Calculations on Ti-O bond breaking by H2O in the water-solvated TiF$_{3}$-OTi(OH)$_{3}$ cluster model of TiO$_{2}$ (hydrolysis in pure H₂O, 3 explicit waters in addition to the reactants) with ωB97M-V/SMD//B3LYP-D4 (remark: this method missed its lab check; includes the metal's uptake of water; the metal may hold too few waters; forms with a further bridge, which can be much lower, were left out) yield a ΔG$_{RC}$ relative to isolated reactants (T = 25 °C) of -53.2 kJ mol⁻¹, a relative Gibbs free energy of the Ti–O cleavage TS at 25 °C (separated reactants = 0) of -4.7 kJ mol⁻¹ and a Gibbs free energy of the product complex relative to the separated reactants at 25 °C of -18.8 kJ mol⁻¹.

With LC-ωPBE-D3(BJ)/SMD//B3LYP-D4, we obtain for the aqueous cleavage of the Si-H bond of Si-H on the dimer of a nine-atom cage cut from Si(100) and capped with H (a cluster model of silicon) by F⁻ with NH4⁺ (reactants plus 3 explicit H2O, preformed etchant complex conc. 1 M, associative mechanism) (remark: this method missed its lab check) a ΔG$_{RC}$ relative to isolated reactants (T = 25 °C) of 25.3 kJ mol⁻¹, a free energy of the Si–F bond-forming transition state TS1 relative to the isolated reactants at 25 °C of 72.1 kJ mol⁻¹, a ΔG(INT) vs. separated reactants (adduct, 25 °C) of 66.6 kJ mol⁻¹, a relative Gibbs energy of TS2 (Si-H cleavage and H transfer, 25 °C, separated reactants = 0) of 126.4 kJ mol⁻¹ and a Gibbs free energy of the product complex relative to the separated reactants at 25 °C of 5.3 kJ mol⁻¹.

Calculations on the aqueous cleavage of the Si-O bond of Si(OSiH3)F2-OSiH3 (a cluster model of SiO2) by F⁻ (no further explicit waters, etchant at 1 mol/L, associative path) with PBE0-D3(BJ)/SMD//B3LYP-D4 (remark: this method missed its lab check; with so few waters the separated reactants lie too high, so the etchant seems too reactive) yield a ΔG$_{RC}$ relative to isolated reactants (T = 25 °C) of 16.0 kJ mol⁻¹, a free energy of the Si–F bond-forming transition state TS1 relative to the isolated reactants at 25 °C of 27.9 kJ mol⁻¹, a ΔG(INT) vs. separated reactants (adduct, 25 °C) of -84.7 kJ mol⁻¹ and a Gibbs free energy of the product complex relative to the separated reactants at 25 °C of 32.0 kJ mol⁻¹.

Calculations on the aqueous cleavage of the Ta-O bond of TaO(OH)2-OTaO(OH)2 (a cluster model of Ta2O5) by H3PO4 (no further explicit waters, etchant at 1 mol/L, a path on which the metal first binds the new group) with LC-ωPBE-D3(BJ)/SMD//B3LYP-D4 (remark: this method missed its lab check; includes the metal's uptake of water; the metal may hold too few waters; forms with a further bridge, which can be much lower, were left out) yield a ΔG$_{RC}$ relative to isolated reactants (T = 25 °C) of -16.6 kJ mol⁻¹, a free energy of the Ta–O bond-forming transition state TS1 relative to the isolated reactants at 25 °C of -14.5 kJ mol⁻¹, a relative Gibbs energy of intermediate 1 (bond intact, new group other than H2O on the metal center, 25 °C, separated reactants = 0) of -58.7 kJ mol⁻¹, a ΔG$_{TS2}$ relative to the free reactants (Ta-O bond forming, T = 25 °C) of -46.6 kJ mol⁻¹, a G(INT2) − G(separated reactants) at 25 °C (bond intact, new non-aqua ligand on the metal) of -84.8 kJ mol⁻¹ and a ΔG(TS3, Ta–O cleavage) vs. separated reactants at 25 °C of -17.3 kJ mol⁻¹.

Calculations on the aqueous oxidation of the Si-H bond of Si(OSiH3)2(SiH3)-H (a cluster model of silicon's native oxide) by H2O2 with HCl (3 further explicit waters, etchant at 1 mol/L, its parts already together, one-step oxidation) with r²SCAN-D4/SMD//B3LYP-D4 (remark: this method missed its lab check) yield a ΔG$_{RC}$ relative to isolated reactants (T = 25 °C) of 32.0 kJ mol⁻¹, a ΔG(separated reactants → TS) at 25 °C with Si–O/H–O forming, Si–H/O–O breaking and 2 H transferring of 85.1 kJ mol⁻¹ and a Gibbs free energy of the product complex relative to the separated reactants at 25 °C of -442.7 kJ mol⁻¹.

With LC-ωPBE-D3(BJ)/SMD//B3LYP-D4, we obtain for the aqueous cleavage of the Si-O bond of Si(OH)2F-OSiH3 (a cluster model of SiO2) by H3PO4 (1 further explicit water, etchant at 1 mol/L, associative path) (remark: this method missed its lab check) a ΔG$_{RC}$ relative to isolated reactants (T = 25 °C) of 12.2 kJ mol⁻¹, a free energy of the Si–O bond-forming transition state TS1 relative to the isolated reactants at 25 °C of 30.3 kJ mol⁻¹, a relative Gibbs energy of intermediate 1 (adduct, 25 °C, separated reactants = 0) of 21.5 kJ mol⁻¹, a ΔG of TS2 vs. separated reactants (H transfer, 25 °C) of 53.9 kJ mol⁻¹, a Gibbs energy ΔG of the 2nd intermediate (addition complex) relative to the infinitely separated reactants at 25 °C of 51.8 kJ mol⁻¹ and a Gibbs free energy of the product complex relative to the separated reactants at 25 °C of 27.9 kJ mol⁻¹.

Calculations on the aqueous cleavage of the Si-O bond of Si(CH2OH)(OH)2-OSiH3 (a cluster model of a low-k film or a silane's monolayer) by OH⁻ (3 further explicit waters, etchant at 1 mol/L, associative path) with LC-ωPBE-D3(BJ)/SMD//B3LYP-D4 (remark: this method missed its lab check) yield a ΔG$_{RC}$ relative to isolated reactants (T = 25 °C) of -13.8 kJ mol⁻¹, a first transition-state free energy with respect to infinitely separated reactants (silicon–oxygen bond formation and hydrogen transfer, 25 °C) of 38.2 kJ mol⁻¹, a ΔG(INT) vs. separated reactants (adduct, 25 °C) of 6.0 kJ mol⁻¹, a relative free energy of TS2 at 25 °C (Si-O cleavage, separated reactants taken as zero) of 30.1 kJ mol⁻¹ and a Gibbs free energy of the product complex relative to the separated reactants at 25 °C of -5.0 kJ mol⁻¹.

With ωB97M-V/SMD//B3LYP-D4, we obtain for Sc-O bond breaking by H2O in the water-solvated Sc(OH)F(H$_{2}$O)-OSc(OH)$_{2}$(H$_{2}$O) cluster model of Sc$_{2}$O$_{3}$ (hydrolysis in pure H₂O, 3 explicit waters in addition to the reactants) (remark: this method missed its lab check; includes the metal's uptake of water; the metal may hold too few waters; forms with a further bridge, which can be much lower, were left out) a ΔG$_{RC}$ relative to isolated reactants (T = 25 °C) of -86.1 kJ mol⁻¹, a relative Gibbs free energy of the Sc–O cleavage TS at 25 °C (separated reactants = 0) of -42.3 kJ mol⁻¹ and a Gibbs free energy of the product complex relative to the separated reactants at 25 °C of -56.0 kJ mol⁻¹.

With DLPNO-CCSD(T)/CBS//B3LYP-D4 plus ωB97M-V/SMD solvation, we obtain for the oxidation of the Si–Ge bond in the SiGe cluster model Si(GeH$_{3}$)(OH)$_{2}$-GeH$_{3}$ by HO$_{2}$⁻ in water (multistep oxidation pathway, [etchant] = 1 M, without additional explicit water) (remark: this method missed its lab check; with so few waters the separated reactants lie too high, so the etchant seems too reactive) a ΔG$_{RC}$ relative to isolated reactants (T = 25 °C) of -30.7 kJ mol⁻¹, a first transition-state free energy with respect to infinitely separated reactants (silicon–oxygen bond formation and hydrogen transfer, 25 °C) of 5.7 kJ mol⁻¹, a ΔG(INT) vs. separated reactants (adduct, 25 °C) of -43.6 kJ mol⁻¹, a Gibbs energy at 25 °C of the 2nd TS (forming bond Ge–O, breaking bonds Si–Ge and O–O, one hydrogen transfer) minus that of the separated reactants of -30.0 kJ mol⁻¹ and a Gibbs free energy of the product complex relative to the separated reactants at 25 °C of -506.5 kJ mol⁻¹.

With ωB97M-V/C-PCM//B3LYP-D4, we obtain for Si-Si scission of SiF$_{3}$-SiH$_{2}$BH$_{3}$⁻ by OH⁻, aqueous phase, B:Si cluster model (3 additional explicit water molecules, 1 M etchant, associative mechanism) (remark: this method missed its lab check; continuum solvation is poor at so high a charge) a ΔG$_{RC}$ relative to isolated reactants (T = 25 °C) of 42.1 kJ mol⁻¹, a ΔG(INT) vs. separated reactants (adduct, 25 °C) of -27.8 kJ mol⁻¹, a G(TS2) − G(separated reactants) for Si–Si cleavage with H transfer at 25 °C of 96.4 kJ mol⁻¹ and a Gibbs free energy of the product complex relative to the separated reactants at 25 °C of -155.7 kJ mol⁻¹.

Calculations on the aqueous cleavage of the Sn-O bond of Sn(CH3)(OH)2-OSn(OH)2CH3 (a cluster model of a tin-oxo resist) by H2SO4 (3 further explicit waters, etchant at 1 mol/L, its parts already together, a path on which the metal first binds the new group) with LC-ωPBE-D3(BJ)/SMD//B3LYP-D4 (remark: this method missed its lab check; includes the metal's uptake of water; the metal may hold too few waters; forms with a further bridge, which can be much lower, were left out) yield a ΔG$_{RC}$ relative to isolated reactants (T = 25 °C) of -63.3 kJ mol⁻¹ and a free energy of the Sn–O bond-forming transition state TS1 relative to the isolated reactants at 25 °C of -49.3 kJ mol⁻¹.

With PBE0-D3(BJ)/SMD//B3LYP-D4, we obtain for the aqueous cleavage of the Si-C bond of Si(OH)3-CH2F (a cluster model of a low-k film, as made or after a plasma) by HF2⁻ (3 further explicit waters, etchant at 1 mol/L, associative path) (remark: this method missed its lab check) a ΔG$_{RC}$ relative to isolated reactants (T = 25 °C) of 5.2 kJ mol⁻¹, a first transition-state free energy with respect to infinitely separated reactants (silicon–fluorine bond formation and hydrogen transfer, 25 °C) of 41.9 kJ mol⁻¹, a ΔG(INT) vs. separated reactants (adduct, 25 °C) of 30.9 kJ mol⁻¹, a Gibbs free energy of TS2 (Si–C bond cleavage with H transfer) relative to the separated reactants at 25 °C of 138.8 kJ mol⁻¹ and a Gibbs free energy of the product complex relative to the separated reactants at 25 °C of -107.4 kJ mol⁻¹.

Calculations on the H$_{3}$PO$_{4}$-induced splitting of the Si–N bond in a water-solvated silicon nitride cluster (SiF$_{3}$-NHSiH$_{3}$) (2 additional explicit water molecules, 1 M etchant, associative mechanism) with ωB97M-V/SMD//B3LYP-D4 (remark: this method missed its lab check) yield a ΔG$_{RC}$ relative to isolated reactants (T = 25 °C) of 28.4 kJ mol⁻¹, a relative Gibbs energy of intermediate 1 (adduct, 25 °C, separated reactants = 0) of 6.2 kJ mol⁻¹, a ΔG of TS2 vs. separated reactants (H transfer, 25 °C) of 24.6 kJ mol⁻¹, a Gibbs energy ΔG of the 2nd intermediate (addition complex) relative to the infinitely separated reactants at 25 °C of -10.5 kJ mol⁻¹ and a Gibbs free energy of the product complex relative to the separated reactants at 25 °C of -45.0 kJ mol⁻¹.

With LC-ωPBE-D3(BJ)/SMD//B3LYP-D4, we obtain for the aqueous cleavage of the Ge-F bond of Ge(OH)3-F by HF2⁻ (3 further explicit waters, etchant at 1 mol/L, associative path) (remark: this method missed its lab check) a ΔG$_{RC}$ relative to isolated reactants (T = 25 °C) of 11.3 kJ mol⁻¹, a first transition-state free energy with respect to infinitely separated reactants (germanium–fluorine bond formation and hydrogen transfer, 25 °C) of 24.2 kJ mol⁻¹, a ΔG(INT) vs. separated reactants (adduct, 25 °C) of -5.0 kJ mol⁻¹, a Gibbs energy of the Ge–F cleavage/H-transfer transition state TS2 at 25 °C relative to the reactants at infinite separation of 20.3 kJ mol⁻¹ and a Gibbs free energy of the product complex relative to the separated reactants at 25 °C of -7.6 kJ mol⁻¹.

With ωB97M-V/C-PCM//B3LYP-D4, we obtain for the aqueous reaction of HF with B(OH)F-OSi(OH)$_{3}$ (a model cluster for borosilicate glass) that breaks the B–O bond (3 additional explicit water molecules, 1 M etchant, associative mechanism) (remark: this method missed its lab check) a ΔG$_{RC}$ relative to isolated reactants (T = 25 °C) of 16.3 kJ mol⁻¹ and a Gibbs free energy of the product complex relative to the separated reactants at 25 °C of -4.9 kJ mol⁻¹.

Calculations on the reaction of water with Si(SiH$_{3}$)$_{3}$-F (a cluster model for silicon previously etched with a halogen) that breaks the Si-F bond in aqueous solution (no additional explicit waters, 1 M etchant, direct pathway without adduct formation) with DLPNO-CCSD(T)/CBS//B3LYP-D4 plus ωB97M-V/SMD solvation (remark: this method missed its lab check) yield a ΔG$_{RC}$ relative to isolated reactants (T = 25 °C) of 17.5 kJ mol⁻¹, a ΔG‡ relative to separated reactants (Si-O forming, Si-F breaking, H transfer, 25 °C) of 140.7 kJ mol⁻¹ and a Gibbs free energy of the product complex relative to the separated reactants at 25 °C of 37.3 kJ mol⁻¹.